Relaxed structures from a DFT study of an ordered monolayer of the alcohol C18H38O (R-OH → RO* + ½ H2, R = octadecyl) on bare Cu(100)

They can include metastable forms, forms that only their symmetry keeps from distorting, and reference structures, such as a clean host or a free molecule. Many lattices were held, and may come from another functional. Learned potentials proposed many of the starting structures, and made any amorphous part.

A slab (36 C, 24 Cu, 74 H and 2 O atoms), relaxed in rev-vdW-DF2 with the first 12 atoms held:
136
Lattice="2.5175 7.5525 0 -5.035 0 0 0 0 48" pbc="T T F"
Cu -3.776 1.259 1
Cu -1.259 1.259 1
Cu -1.259 3.776 1
Cu 1.259 3.776 1
Cu -1.259 6.294 1
Cu 1.259 6.294 1
Cu -2.518 0 2.78
Cu 0 0 2.78
Cu -2.518 2.518 2.78
Cu 0 2.518 2.78
Cu -2.517 5.035 2.78
Cu 0 5.035 2.78
Cu -1.261 1.249 4.64
Cu -3.786 1.276 4.642
Cu -1.264 3.77 4.633
Cu -1.24 6.295 4.563
Cu 1.27 6.296 4.627
Cu 1.24 3.765 4.692
Cu -2.471 0.026 6.425
Cu -2.51 5.037 6.419
Cu 0.049 5.019 6.444
Cu -2.487 7.547 6.407
Cu -2.618 2.545 6.478
Cu -0.033 2.528 6.544
O -1.133 6.315 7.628
O -1.391 1.995 7.937
C -1.084 6.388 9.066
H -2.091 3.475 9.243
H 0.898 7.226 9.173
C -1.624 2.466 9.265
H 0.845 5.453 9.283
H -1.602 7.314 9.38
H -1.653 5.534 9.479
C 0.334 6.38 9.613
H -2.362 1.79 9.748
H 0.318 3.297 9.712
H 0.192 1.546 9.92
C -0.346 2.497 10.093
C 0.314 6.47 11.14
H -0.213 7.398 11.44
H -2.81 5.525 11.509
H -0.296 5.639 11.543
H 2.296 7.29 11.452
C -0.602 2.668 11.592
H -1.16 3.607 11.78
C 1.683 6.442 11.812
H -1.262 1.852 11.944
H -3.708 3.511 12.105
H -3.771 1.749 12.169
C 0.687 2.663 12.416
C 1.582 6.493 13.334
H 1.035 7.409 13.633
H -1.554 5.545 13.742
H 0.96 5.647 13.686
H -1.484 7.309 13.712
C 0.468 2.715 13.928
C -2.105 6.457 14.047
H -0.169 1.863 14.238
H -0.103 3.627 14.193
H -2.685 1.78 14.429
H -2.627 3.543 14.411
C -3.257 2.685 14.716
C -2.234 6.485 15.568
H -2.857 5.632 15.899
H 2.245 7.395 15.871
H -0.337 5.539 15.985
H -0.273 7.303 15.972
C -3.436 2.701 16.234
C -0.894 6.445 16.295
H -4.061 1.841 16.542
H 1.031 3.605 16.53
H -1.541 1.761 16.688
H -1.487 3.526 16.685
C -2.109 2.663 16.993
C -1.033 6.459 17.815
H -1.655 5.602 18.135
H -1.591 7.366 18.124
H 0.864 5.511 18.234
H 0.927 7.276 18.232
C -2.265 2.667 18.514
C 0.305 6.416 18.547
H -2.887 1.805 18.823
H -2.831 3.569 18.823
H -0.366 1.726 18.948
H -0.312 3.491 18.95
C -0.932 2.627 19.26
C 0.161 6.421 20.067
H -0.462 5.561 20.38
H -0.398 7.325 20.379
H -2.979 5.469 20.492
H 2.121 7.233 20.492
C -1.081 2.628 20.781
C 1.497 6.373 20.804
H -1.702 1.765 21.09
H -1.645 3.529 21.094
H -4.218 1.682 21.216
H 0.875 3.447 21.216
C 0.253 2.585 21.526
C 1.347 6.378 22.324
H 0.724 5.517 22.635
H 0.785 7.281 22.633
H -1.794 5.429 22.759
H -1.731 7.193 22.755
C 0.1 2.588 23.047
C -2.355 6.333 23.067
H -0.523 1.726 23.356
H -0.464 3.49 23.356
H -3.039 1.643 23.494
H -2.981 3.407 23.49
C -3.605 2.546 23.798
C -2.51 6.341 24.586
H -3.136 5.482 24.897
H 1.961 7.246 24.89
H -0.62 5.392 25.037
H -0.554 7.156 25.023
C -3.769 2.553 25.317
C -1.181 6.299 25.337
H -4.395 1.692 25.622
H 0.697 3.455 25.618
H -1.879 1.61 25.789
H -1.819 3.374 25.776
C -2.447 2.515 26.082
C -1.342 6.317 26.857
H -1.905 7.222 27.15
H -1.968 5.46 27.167
H 0.558 5.366 27.345
H 0.623 7.139 27.324
C -2.626 2.531 27.601
C -0.008 6.278 27.598
H -3.253 1.672 27.903
H -3.196 3.434 27.889
H -0.728 1.589 28.123
H -0.674 3.364 28.106
C -1.304 2.498 28.365
H -0.145 6.295 28.691
H -1.464 2.511 29.454

A slab (36 C, 24 Cu, 74 H and 2 O atoms), relaxed in rev-vdW-DF2 with the first 12 atoms held:
136
Lattice="5.035 0 0 0 7.5525 0 0 0 48" pbc="T T F"
Cu 1.259 1.259 1
Cu 3.776 1.259 1
Cu 1.259 3.776 1
Cu 3.776 3.776 1
Cu 1.259 6.294 1
Cu 3.776 6.294 1
Cu 0 0 2.78
Cu 2.518 0 2.78
Cu 0 2.518 2.78
Cu 2.518 2.518 2.78
Cu 0 5.035 2.78
Cu 2.518 5.035 2.78
Cu 3.781 6.3 4.55
Cu 1.249 1.243 4.63
Cu 3.771 1.267 4.647
Cu 1.257 3.785 4.645
Cu 3.772 3.753 4.649
Cu 1.265 6.303 4.627
Cu 0.007 0.006 6.431
Cu 0.031 5.044 6.399
Cu 2.521 5.034 6.408
Cu 2.517 7.548 6.426
Cu 2.526 2.513 6.473
Cu 4.969 2.541 6.484
O 3.812 6.213 7.661
O 1.215 2.138 7.921
H 1.471 3.954 8.936
C 1.309 2.869 9.139
C 3.841 5.949 9.082
H 3.973 4.858 9.22
H 0.856 6.561 9.248
H 3.378 2.395 9.413
H 2.858 6.221 9.51
H 0.35 2.784 9.69
H 4.736 0.223 9.825
C 4.95 6.691 9.815
C 2.438 2.318 9.993
H 2.258 1.238 10.148
H 2.821 4.092 11.179
H 0.334 5.071 11.179
C 0.069 6.144 11.239
C 2.574 3.025 11.338
H 2.08 6.863 11.591
H 4.598 2.369 11.711
H 4.123 6.181 11.753
H 1.599 3.016 11.862
C 1.102 6.862 12.109
H 0.818 0.373 12.226
C 3.626 2.386 12.24
H 3.359 1.326 12.415
H 4.075 4.154 13.408
H 1.54 5.151 13.362
C 1.261 6.215 13.49
C 3.792 3.097 13.581
H 3.274 6.913 13.874
H 0.769 2.407 13.966
H 0.28 6.21 14.005
H 2.815 3.127 14.104
C 2.293 6.902 14.389
H 2.012 0.413 14.53
C 4.826 2.432 14.488
H 4.543 1.373 14.652
H 2.731 5.17 15.615
H 0.243 4.186 15.675
C 4.991 3.128 15.838
C 2.45 6.232 15.758
H 4.46 6.93 16.147
H 1.964 2.428 16.222
H 1.469 6.219 16.272
H 4.013 3.156 16.357
C 0.985 2.453 16.741
C 3.48 6.913 16.663
H 3.196 0.421 16.81
H 0.699 1.394 16.897
H 1.436 4.195 17.943
H 3.925 5.178 17.88
C 3.641 6.237 18.027
C 1.15 3.137 18.097
H 0.614 6.938 18.413
H 3.157 2.436 18.477
H 2.662 6.219 18.543
H 0.172 3.16 18.616
C 4.671 6.917 18.93
C 2.179 2.457 18.996
H 4.385 0.424 19.08
H 1.893 1.398 19.146
H 0.084 5.18 20.142
H 2.63 4.194 20.203
C 4.834 6.239 20.291
C 2.343 3.136 20.354
H 4.35 2.437 20.742
H 1.807 6.94 20.677
H 3.856 6.219 20.809
H 1.365 3.159 20.871
C 0.828 6.919 21.194
H 0.543 0.425 21.345
C 3.37 2.456 21.256
H 3.086 1.396 21.403
H 1.279 5.181 22.404
H 3.809 4.193 22.466
C 3.524 3.134 22.615
C 0.99 6.239 22.554
H 0.493 2.434 23.014
H 2.995 6.943 22.953
H 2.543 3.155 23.126
H 0.01 6.215 23.068
C 4.547 2.457 23.525
C 2.013 6.921 23.463
H 1.726 0.426 23.613
H 4.26 1.4 23.678
H 4.989 4.203 24.722
H 2.458 5.182 24.672
C 2.166 6.239 24.823
C 4.698 3.146 24.88
H 4.163 6.961 25.231
H 1.66 2.427 25.288
H 1.181 6.211 25.327
H 3.713 3.176 25.385
C 3.181 6.919 25.742
C 0.679 2.473 25.802
H 2.882 0.42 25.907
H 0.379 1.422 25.976
H 3.648 5.167 26.917
H 1.152 4.235 26.958
C 0.85 3.188 27.144
C 3.348 6.216 27.092
H 0.318 6.965 27.511
H 2.853 2.436 27.564
H 2.369 6.171 27.606
H 4.908 3.242 27.659
C 4.369 6.898 28.004
C 1.871 2.514 28.06
H 4.055 0.372 28.258
H 1.554 1.491 28.327
H 4.505 6.345 28.948
H 2.013 3.077 28.997

A slab (36 C, 24 Cu, 74 H and 2 O atoms), relaxed in rev-vdW-DF2 with the first 12 atoms held:
136
Lattice="5.035 0 0 0 7.5525 0 0 0 48" pbc="T T F"
Cu 1.259 1.259 1
Cu 3.776 1.259 1
Cu 1.259 3.776 1
Cu 3.776 3.776 1
Cu 1.259 6.294 1
Cu 3.776 6.294 1
Cu 0 0 2.78
Cu 2.518 0 2.78
Cu 0 2.518 2.78
Cu 2.518 2.518 2.78
Cu 0 5.035 2.78
Cu 2.518 5.035 2.78
Cu 1.266 1.252 4.549
Cu 3.785 1.251 4.625
Cu 1.255 3.8 4.648
Cu 3.774 3.769 4.644
Cu 1.254 6.285 4.646
Cu 3.768 6.311 4.631
Cu 0.001 0.011 6.424
Cu 0.009 2.524 6.405
Cu 2.553 2.507 6.399
Cu 2.528 7.544 6.43
Cu 0.006 5.046 6.472
Cu 2.448 5.008 6.483
O 1.299 1.335 7.656
O 3.726 5.405 7.923
H 3.996 3.581 8.917
C 1.322 1.59 9.079
C 3.826 4.663 9.132
H 3.376 0.993 9.249
H 1.445 2.682 9.224
H 0.859 5.141 9.413
H 0.339 1.308 9.503
H 2.867 4.734 9.685
C 2.432 0.849 9.81
H 2.228 7.315 9.807
C 4.952 5.212 9.992
H 4.767 6.29 10.156
C 2.577 1.381 11.242
H 2.833 2.458 11.196
H 0.302 3.429 11.168
C 0.054 4.495 11.333
H 4.592 0.667 11.582
H 2.076 5.152 11.708
H 1.595 1.329 11.752
H 4.113 4.5 11.857
C 3.615 0.661 12.103
C 1.105 5.131 12.238
H 3.334 7.148 12.213
H 0.837 6.189 12.419
H 4.054 2.363 13.364
H 1.557 3.358 13.395
C 3.776 1.298 13.486
C 1.274 4.414 13.574
H 0.753 0.597 13.863
H 2.796 1.299 14.002
H 3.286 5.102 13.954
H 0.3 4.381 14.1
C 4.809 0.608 14.379
C 2.311 5.074 14.479
H 4.527 7.099 14.519
H 2.029 6.131 14.648
H 0.218 2.337 15.605
C 4.97 1.276 15.747
H 2.768 3.317 15.657
C 2.48 4.373 15.824
H 1.944 0.576 16.134
H 4.489 5.07 16.208
H 3.99 1.291 16.263
H 1.504 4.342 16.346
C 0.964 0.593 16.649
C 3.511 5.046 16.727
H 0.68 7.085 16.796
H 3.226 6.105 16.883
H 1.408 2.328 17.867
H 3.962 3.302 17.927
C 1.124 1.268 18.013
C 3.674 4.36 18.081
H 3.134 0.57 18.4
H 0.145 1.285 18.529
H 0.645 5.065 18.466
H 2.695 4.335 18.598
C 2.154 0.587 18.916
C 4.7 5.042 18.983
H 4.411 6.1 19.133
H 1.87 7.079 19.062
H 2.599 2.321 20.134
H 0.112 3.303 20.19
C 2.313 1.261 20.279
C 4.86 4.361 20.341
H 4.321 0.56 20.67
H 1.83 5.064 20.732
H 1.333 1.28 20.794
H 3.879 4.338 20.855
C 3.34 0.578 21.184
C 0.849 5.043 21.246
H 3.054 7.071 21.33
H 0.561 6.102 21.395
H 3.782 2.314 22.4
C 3.496 1.254 22.547
H 1.293 3.304 22.454
C 1.004 4.362 22.604
H 0.467 0.554 22.945
H 3.008 5.066 23.005
H 2.514 1.274 23.059
H 0.021 4.338 23.115
C 4.52 0.574 23.456
C 2.024 5.043 23.515
H 4.234 7.068 23.606
H 1.735 6.101 23.663
H 4.961 2.315 24.662
H 2.464 3.302 24.72
C 4.671 1.257 24.815
C 2.174 4.359 24.873
H 1.636 0.543 25.221
H 3.687 1.283 25.321
H 4.171 5.078 25.28
H 1.188 4.332 25.377
C 0.655 0.582 25.734
C 3.189 5.038 25.792
H 0.359 7.081 25.901
H 2.89 6.091 25.957
H 1.113 2.339 26.9
H 3.66 3.288 26.964
C 0.82 1.289 27.08
C 3.355 4.335 27.14
H 2.83 0.56 27.501
H 4.878 1.331 27.594
H 0.322 5.084 27.566
H 2.376 4.284 27.651
C 1.845 0.619 27.992
C 4.37 5.02 28.054
H 1.541 7.143 28.247
H 4.056 6.048 28.299
H 1.975 1.175 28.935
H 4.501 4.473 29.001

A slab (36 C, 28 Cu, 74 H and 2 O atoms), relaxed in rev-vdW-DF2 with the first 14 atoms held:
140
Lattice="-7.5525 2.5175 0 -2.5175 -5.035 0 0 0 48" pbc="T T F"
Cu -3.776 -3.776 1
Cu -8.811 -1.259 1
Cu -6.294 -1.259 1
Cu -3.776 -1.259 1
Cu -1.259 -1.259 1
Cu -6.294 1.259 1
Cu -3.776 1.259 1
Cu -7.553 -2.517 2.78
Cu -5.035 -2.518 2.78
Cu -2.518 -2.518 2.78
Cu -7.553 0 2.78
Cu -5.035 0 2.78
Cu -2.518 0 2.78
Cu 0 0 2.78
Cu -1.269 -1.247 4.595
Cu -3.769 1.249 4.584
Cu -6.295 1.26 4.635
Cu -3.777 -3.774 4.656
Cu -8.81 -1.269 4.662
Cu -3.774 -1.264 4.659
Cu -6.295 -1.246 4.662
Cu -5.062 -0.017 6.442
Cu -10.04 -2.484 6.452
Cu -7.557 -2.498 6.452
Cu -5.017 -2.501 6.457
Cu -2.531 -2.529 6.457
Cu -7.541 -0.027 6.457
Cu -2.512 -0.01 6.473
O -1.047 -1.24 7.716
O -3.811 1.221 7.672
C -0.806 -1.246 9.135
H -3.767 -0.988 9.113
C -3.82 1.159 9.112
H -8.102 -0.857 9.236
H -5.392 -0.308 9.303
H -7.291 1.515 9.319
H -5.306 -3.703 9.476
H -6.966 -3.049 9.5
H -2.206 -2.83 9.543
H -1.409 -0.444 9.607
C -4.336 -0.182 9.618
C -8.696 -0.076 9.753
H -4.102 -2.487 11.106
C -4.205 -0.328 11.135
C -8.427 -0.121 11.258
H -8.266 -2.275 11.37
H -5.721 -1.851 11.426
H -3.15 -0.156 11.425
H -7.355 0.086 11.447
H -4.789 0.466 11.64
H -2.33 -4.173 11.719
C -4.649 -1.696 11.657
H -1.434 -1.825 11.762
C -8.806 -1.459 11.891
H -4.322 -4.038 13.104
C -4.413 -1.876 13.156
H -3.339 -1.716 13.376
C -8.506 -1.534 13.388
H -5.92 -3.394 13.5
H -5.893 1.342 13.469
H -7.425 -1.359 13.555
C -4.838 -3.247 13.684
H -4.953 -1.084 13.712
H -9.029 -0.708 13.912
H -7.479 2.006 13.87
C -8.91 -2.868 14.015
H -1.966 -0.57 15.12
C -4.542 -3.44 15.171
H -3.458 -3.3 15.35
C -8.571 -2.979 15.501
H -5.994 -0.106 15.541
H -7.483 -2.83 15.642
H -3.543 0.097 15.558
C -2.454 0.23 15.712
H -5.046 -2.642 15.752
H -7.561 0.578 15.981
H -9.061 -2.153 16.055
C -6.469 0.718 16.111
H -2.078 -2.129 17.148
C -2.122 0.035 17.191
H -1.032 0.165 17.343
H -6.057 -1.589 17.592
H -3.643 -1.451 17.608
C -6.109 0.574 17.588
C -2.551 -1.324 17.745
H -5.017 0.711 17.716
H -2.603 0.839 17.783
H -7.618 -0.907 18.053
C -6.526 -0.773 18.178
H -6.583 1.393 18.166
H -2.148 -3.68 19.183
C -2.198 -1.516 19.22
H -1.107 -1.384 19.356
H -6.109 -3.104 19.632
H -3.711 -3.005 19.654
C -6.158 -0.94 19.652
C -2.618 -2.874 19.782
H -5.065 -0.807 19.775
H -2.672 -0.711 19.816
H -7.668 -2.424 20.104
C -6.576 -2.293 20.227
H -6.627 -0.128 20.243
H -7.241 2.327 21.23
C -2.254 -3.06 21.254
H -8.714 -0.412 21.383
H -3.767 -4.545 21.699
C -6.205 -2.473 21.699
H -3.647 0.397 21.682
C -2.674 -4.415 21.825
H -5.111 -2.348 21.821
H -2.722 -2.251 21.851
H -5.206 1.084 22.143
H -6.667 -1.66 22.295
C -4.113 1.21 22.273
C -2.307 -4.591 23.298
H -7.305 0.796 23.29
H -8.767 -1.947 23.422
C -3.752 1.037 23.748
H -3.709 -1.128 23.756
H -1.309 -1.03 23.758
H -5.177 -3.876 23.875
H -2.77 -3.775 23.888
C -7.768 1.613 23.88
H -5.276 -0.438 24.182
H -6.731 -3.179 24.335
C -4.187 -0.308 24.33
H -7.377 -0.74 25.354
C -7.398 1.442 25.354
H -6.306 1.567 25.471
H -3.817 -2.653 25.831
C -3.851 -0.47 25.813
H -1.37 -2.551 25.868
H -0.306 -0.259 25.942
C -7.829 0.091 25.923
H -2.762 -0.338 25.955
H -5.379 -1.952 26.299
C -4.288 -1.821 26.38
H -4.33 0.347 26.385
H -7.53 -0.023 26.977
H -4.014 -1.924 27.442

A slab (36 C, 28 Cu, 74 H and 2 O atoms), relaxed in rev-vdW-DF2 with the first 14 atoms held:
140
Lattice="-7.5525 2.5175 0 -2.5175 -5.035 0 0 0 48" pbc="T T F"
Cu -3.776 -3.776 1
Cu -8.811 -1.259 1
Cu -6.294 -1.259 1
Cu -3.776 -1.259 1
Cu -1.259 -1.259 1
Cu -6.294 1.259 1
Cu -3.776 1.259 1
Cu -7.553 -2.517 2.78
Cu -5.035 -2.518 2.78
Cu -2.518 -2.518 2.78
Cu -7.553 0 2.78
Cu -5.035 0 2.78
Cu -2.518 0 2.78
Cu 0 0 2.78
Cu -6.275 -3.78 4.634
Cu -6.315 -1.26 4.644
Cu -3.785 -1.279 4.645
Cu -1.259 -1.257 4.565
Cu -6.288 1.283 4.641
Cu -3.774 -3.762 4.663
Cu -8.809 -1.267 4.672
Cu -7.533 0.026 6.432
Cu -5.037 -0.001 6.366
Cu -2.541 -0.017 6.427
Cu -2.514 -4.997 6.457
Cu -7.595 -2.502 6.519
Cu -4.992 -2.537 6.506
Cu -2.52 -2.528 6.463
O -1.246 -1.219 7.667
O -6.297 -2.682 7.996
H -5.938 -0.711 8.619
C -6.186 -1.719 9.041
C -1.282 -1.149 9.114
H -2.477 -4.495 9.241
H -6.694 1.483 9.348
H -2.19 -0.59 9.413
H -4.182 -2.349 9.478
H -1.373 -2.181 9.508
H -7.163 -1.619 9.555
C -7.592 2.04 9.679
C -5.109 -2.117 10.04
H -5.416 -3.054 10.547
H -4.429 -0.129 10.547
C -4.84 -1.018 11.068
C -7.621 2.131 11.209
H -8.73 -1.27 11.371
H -7.992 -2.877 11.483
H -5.796 -0.691 11.523
H -0.951 0.203 11.527
H -7.757 1.116 11.633
H -2.94 -1.824 11.728
C -8.872 -2.282 11.8
C -3.883 -1.452 12.177
H -3.109 0.516 12.632
H -4.321 -2.313 12.72
C -3.566 -0.338 13.172
C -8.89 -2.181 13.326
H -7.457 -0.566 13.476
H -2.207 -4.092 13.645
H -6.739 -2.181 13.581
H -4.511 0.047 13.606
H -6.527 1.845 13.758
C -7.61 -1.576 13.905
H -1.697 -1.182 13.865
C -2.634 -0.78 14.299
H -4.346 -3.855 14.732
H -3.1 -1.622 14.849
C -2.297 0.339 15.282
C -7.616 -1.477 15.432
H -6.172 0.129 15.581
H -5.465 -1.492 15.681
H -3.234 0.743 15.715
H -8.481 -0.867 15.756
H -7.775 -2.487 15.862
C -6.331 -0.882 16.009
H -0.435 -0.518 15.977
C -1.368 -0.106 16.41
H -3.069 -3.183 16.832
H -1.841 -0.941 16.966
C -3.538 -4.02 17.388
C -6.334 -0.787 17.535
H -4.878 0.808 17.684
H -4.471 -3.61 17.824
H -4.184 -0.818 17.785
H -7.195 -0.171 17.862
H -6.5 -1.796 17.963
H -9.226 -2.36 18.076
C -5.045 -0.202 18.112
C -2.605 -4.464 18.512
H -1.783 -2.507 18.927
H -0.559 -0.262 19.071
C -2.253 -3.341 19.486
C -5.048 -0.106 19.637
H -6.106 -3.55 19.781
H -3.184 -2.929 19.923
H -2.898 -0.142 19.892
H -5.908 0.51 19.965
H -5.215 -1.115 20.066
H -7.939 -1.679 20.176
C -3.758 0.478 20.214
C -8.871 -1.265 20.611
H -8.05 0.693 21.024
H -9.341 -2.098 21.171
C -8.522 -0.14 21.584
C -3.765 0.582 21.738
H -4.824 -2.861 21.883
H -4.133 -4.487 22
H -1.902 -2.245 22.016
H -4.626 1.2 22.06
H -3.934 -0.425 22.172
C -4.995 -3.867 22.317
H -6.655 -0.986 22.284
C -7.591 -0.577 22.714
H -6.781 1.385 23.126
H -8.061 -1.411 23.272
C -7.255 0.553 23.685
C -5.01 -3.761 23.842
H -3.558 -2.164 23.996
H -2.861 -3.788 24.112
H -8.194 0.965 24.105
H -5.874 -3.145 24.157
H -2.661 0.267 24.273
C -3.727 -3.172 24.427
H -5.391 -0.276 24.41
C -6.334 0.127 24.828
H -8.057 -2.944 25.242
H -6.803 -0.709 25.385
C -6.013 1.261 25.801
C -3.746 -3.068 25.953
H -2.277 -1.465 26.13
H -6.958 1.668 26.209
H -1.585 -3.099 26.258
H -4.61 -2.452 26.264
H -3.917 -4.073 26.383
C -2.457 -2.479 26.526
H -4.144 0.434 26.562
C -5.099 0.828 26.946
H -5.571 0.032 27.547
H -7.386 -3.37 27.623
H -2.495 -2.407 27.624

A slab (36 C, 28 Cu, 74 H and 2 O atoms), relaxed in rev-vdW-DF2 with the first 14 atoms held:
140
Lattice="-7.5525 2.5175 0 -2.5175 -5.035 0 0 0 48" pbc="T T F"
Cu -3.776 -3.776 1
Cu -8.811 -1.259 1
Cu -6.294 -1.259 1
Cu -3.776 -1.259 1
Cu -1.259 -1.259 1
Cu -6.294 1.259 1
Cu -3.776 1.259 1
Cu -7.553 -2.517 2.78
Cu -5.035 -2.518 2.78
Cu -2.518 -2.518 2.78
Cu -7.553 0 2.78
Cu -5.035 0 2.78
Cu -2.518 0 2.78
Cu 0 0 2.78
Cu -3.793 -3.772 4.64
Cu -8.82 -1.29 4.641
Cu -6.293 -1.278 4.608
Cu -1.258 -1.238 4.614
Cu -6.29 1.293 4.641
Cu -3.757 1.252 4.638
Cu -3.772 -1.259 4.664
Cu -7.553 0 6.344
Cu -2.49 -2.538 6.381
Cu -5.059 0.023 6.372
Cu -7.598 -2.491 6.507
Cu -4.987 -2.489 6.489
Cu -2.562 -0.027 6.501
Cu -7.515 2.491 6.529
O -6.304 -2.622 7.956
O -1.262 0.141 7.982
H -6.016 -0.639 8.576
H -1.584 -1.811 8.668
C -6.216 -1.656 9.003
C -1.369 -0.786 9.065
H -6.792 1.5 9.273
H -4.19 -2.237 9.394
H -7.192 -1.591 9.525
H -2.241 -0.487 9.679
C -7.67 1.662 9.931
C -5.105 -2.014 9.977
H -2.14 -3.797 10.252
H -4.508 0.012 10.428
H -5.373 -2.951 10.502
H -7.759 0.75 10.554
C -2.389 -4.694 10.852
C -4.835 -0.892 10.98
H -7.896 -2.717 11.328
H -3.325 -4.45 11.394
H -2.861 -1.596 11.522
H -5.777 -0.61 11.491
C -8.832 -2.469 11.866
C -3.786 -1.259 12.027
H -8.277 -0.422 12.323
H -3.143 0.773 12.39
H -6.582 1.648 12.427
H -4.141 -2.132 12.611
C -8.557 -1.346 12.866
C -3.454 -0.112 12.979
H -6.532 -1.97 13.313
H -1.936 -3.62 13.414
H -1.436 -0.746 13.428
H -4.368 0.195 13.522
C -7.454 -1.701 13.866
C -2.354 -0.462 13.979
H -6.842 0.326 14.315
H -4.261 -3.462 14.385
H -7.747 -2.616 14.419
H -2.651 -1.365 14.55
C -7.136 -0.59 14.866
C -2.03 0.667 14.955
H -5.114 -1.236 15.295
H -2.517 -4.989 15.371
H -8.054 -0.322 15.425
H -2.944 0.943 15.516
C -3.431 -4.721 15.936
C -6.029 -0.961 15.854
H -5.403 1.063 16.297
H -2.823 -2.69 16.364
H -6.326 -1.874 16.409
H -1.197 -0.599 16.497
C -3.11 -3.602 16.923
C -5.699 0.15 16.851
H -8.633 -1.714 17.341
H -3.676 -0.498 17.279
H -6.614 0.424 17.413
H -4.025 -3.332 17.485
C -4.591 -0.221 17.838
C -1.996 -3.964 17.904
H -6.49 -3.229 18.271
H -1.387 -1.934 18.339
H -4.888 -1.132 18.396
H -9.835 -2.36 18.462
C -4.262 0.894 18.83
C -1.675 -2.848 18.896
H -7.199 -0.957 19.322
H -2.232 0.266 19.256
H -5.177 1.167 19.392
H -2.592 -2.58 19.457
C -3.15 0.534 19.815
C -8.117 -0.692 19.882
H -5.065 -2.468 20.246
H -7.521 1.341 20.318
H -8.405 -1.606 20.438
H -3.437 -0.379 20.374
C -5.351 -3.381 20.806
C -7.804 0.426 20.875
H -3.32 -3.996 21.247
H -5.771 -0.183 21.309
H -6.27 -3.114 21.362
H -1.171 -1.829 21.433
C -4.242 -3.731 21.799
C -6.693 0.076 21.864
H -3.641 -1.697 22.223
H -8.619 -2.925 22.295
H -6.975 -0.84 22.421
H -2.011 0.392 22.359
C -3.942 -2.603 22.786
C -6.396 1.201 22.855
H -1.923 -3.219 23.279
H -4.872 -2.327 23.319
H -4.373 0.592 23.334
H -7.326 1.47 23.392
C -2.856 -2.942 23.808
C -5.304 0.862 23.87
H -2.272 -0.9 24.2
H -7.253 -2.129 24.27
H -3.155 -3.842 24.381
H -5.596 -0.042 24.439
C -7.535 -3.031 24.846
C -2.569 -1.795 24.779
H -3.504 -1.519 25.3
H -8.085 0.138 25.312
H -5.489 -3.6 25.356
H -8.469 -2.768 25.377
C -1.484 -2.121 25.805
C -6.439 -3.355 25.86
H -1.776 -2.981 26.431
H -6.251 -2.506 26.537
H -1.294 -1.267 26.475
H -4.199 0.812 26.48

A slab (18 C, 16 Cu, 37 H and 1 O atoms), relaxed in rev-vdW-DF2 with the first 8 atoms held:
72
Lattice="5.035 0 0 0 5.035 0 0 0 48" pbc="T T F"
Cu 1.259 1.259 1
Cu 3.776 1.259 1
Cu 1.259 3.776 1
Cu 3.776 3.776 1
Cu 0 0 2.78
Cu 2.518 0 2.78
Cu 0 2.518 2.78
Cu 2.518 2.518 2.78
Cu 1.249 1.259 4.624
Cu 3.785 1.258 4.619
Cu 1.229 3.776 4.643
Cu 3.812 3.779 4.645
Cu 2.51 2.524 6.364
Cu 2.537 5.013 6.361
Cu 5.007 2.564 6.514
Cu 0.024 5.02 6.532
O 5.023 1.282 8.017
H 1.894 1.966 8.594
H 1.954 4.537 8.689
C 1.013 1.409 9.006
C 1.496 0.068 9.533
H 0.612 2.027 9.836
H 0.624 4.508 9.866
H 3.369 0.827 10.289
H 3.545 3.369 10.369
C 2.521 0.219 10.657
C 3.043 3.92 11.19
H 2.068 0.79 11.492
H 2.19 3.287 11.502
H 0.003 2.197 12.118
H 4.859 4.719 12.066
C 4.005 4.083 12.369
C 4.529 2.76 12.926
H 3.675 2.127 13.236
H 3.493 4.64 13.18
H 1.305 3.569 13.796
H 1.493 1.052 13.852
C 0.453 2.933 14.105
C 0.982 1.612 14.661
H 4.976 3.492 14.913
H 0.13 0.976 14.972
H 2.791 2.43 15.528
H 2.991 4.948 15.58
C 1.942 1.789 15.838
C 2.48 0.47 16.392
H 1.431 2.344 16.649
H 1.633 4.865 16.706
H 4.29 1.295 17.249
H 4.499 3.814 17.308
C 3.445 0.652 17.564
C 3.989 4.371 18.12
H 2.934 1.208 18.376
H 3.145 3.729 18.439
H 0.764 0.169 18.968
H 0.98 2.691 19.048
C 4.955 4.562 19.289
C 0.467 3.252 19.854
H 4.444 0.088 20.096
H 4.658 2.61 20.175
H 2.275 4.09 20.699
H 2.49 1.578 20.802
C 1.43 3.452 21.024
C 1.973 2.146 21.602
H 0.919 4.02 21.827
H 1.129 1.508 21.926
H 3.776 2.987 22.447
H 3.988 0.455 22.578
C 2.932 2.353 22.775
C 3.465 1.043 23.351
H 2.415 2.924 23.569
H 2.644 0.417 23.737
H 4.173 1.217 24.176
